DFT results

At the DFT-r2SCAN level, a self-trapped electron polaron in silver hexaselenohypodiphosphate (Ag2PSe3) [P2_12_12_1, orthorhombic] shows a trapping energy of 0.08 eV, a level below conduction band of 0.73 eV, a distortion energy of 0.65 eV and a hopping barrier of 0.08 eV.

According to DFT-r2SCAN, a self-trapped electron polaron in lapieite (CuNiSbS3) (remark: no self-trapped carrier was found) has a trapping energy of 0.00 eV.

According to DFT-r2SCAN, a self-trapped electron polaron in spinel magnesium scandium sulfide (remark: no self-trapped carrier was found) has a trapping energy of 0.00 eV.

At the DFT-r2SCAN level, a self-trapped electron in Ba5Re3O15Cl [P63cm] shows a trapping energy of 0.84 eV, a level below conduction band of 1.72 eV, a distortion energy of 0.88 eV and a hopping barrier of 0.34 eV.

According to DFT-r2SCAN, hole self-trapping in Zn2Si2As3P [C2, monoclinic] (remark: no self-trapped carrier was found) has a trapping energy of 0.00 eV.

According to DFT-r2SCAN, hole self-trapping in Zn2Si2SbAs3 [C2, monoclinic] (remark: no self-trapped carrier was found) has a trapping energy of 0.00 eV.

At the DFT-r2SCAN level, hole self-trapping in CaSi(BO3)2 [R-3, rhombohedral] shows a trapping energy of 0.94 eV, a level above valence band of 2.37 eV, a distortion energy of 1.43 eV and a hopping barrier of 0.04 eV.

At the DFT-r2SCAN level, a self-trapped hole in BaAl4O7 [Pmn21] shows a trapping energy of 1.15 eV, a level above valence band of 2.67 eV and a distortion energy of 1.52 eV.